Simulation summary

CoIrNb [P63/mmc], +3.6% uniaxial strain along [11-20] / r2SCAN / lowest optical phonon at the zone centre (negative if imaginary): 81.73 cm⁻¹
CdN2 [P6/mmm] / r2SCAN / lowest optical phonon at the zone centre (negative if imaginary): 39.31 cm⁻¹
LuNbO4 [P2/c] / r2SCAN+D3(BJ)-ATM / lowest optical phonon at the zone centre (negative if imaginary): 113.7 cm⁻¹ / mean electronic relative permittivity: 4.706 / long-wavelength refractive index (mean over directions): 2.169
HfO6SbSc [P312] / SevenNet-0+D3(BJ) (machine-learned potential) / lowest optical phonon at the zone centre (negative if imaginary): 78.27 cm⁻¹
BSi2As [I-42d], +1% biaxial strain in the (100) plane, other dimensions held / r2SCAN / lowest optical phonon at the zone centre (negative if imaginary): 159.1 cm⁻¹
AuIn2Ti [P4/mmm] / r2SCAN / lowest optical phonon at the zone centre (negative if imaginary): 56.41 cm⁻¹
NbPSe [Immm] / optB88-vdW / lowest optical phonon at the zone centre (negative if imaginary): 136.3 cm⁻¹
Al2CaTe4 [P4/nbm], -1% biaxial strain in the (001) plane / r2SCAN / lowest optical phonon at the zone centre (negative if imaginary): 45.43 cm⁻¹ / mean electronic relative permittivity: 7.078 / long-wavelength refractive index (mean over directions): 2.660
VF2Cl2 [P2/c], at 6 GPa / rVV10 / lowest optical phonon at the zone centre (negative if imaginary): 94.05 cm⁻¹
CdNa2Te4Th [P2/m] / r2SCAN / lowest optical phonon at the zone centre (negative if imaginary): 27.42 cm⁻¹ / mean electronic relative permittivity: 7.216 / long-wavelength refractive index (mean over directions): 2.686
Ge3NiSr [I4mm] / r2SCAN / lowest optical phonon at the zone centre (negative if imaginary): 111.8 cm⁻¹
S2Sb [C2/m], +0.5% biaxial strain in the (001) plane / rVV10 / lowest optical phonon at the zone centre (negative if imaginary): 23.09 cm⁻¹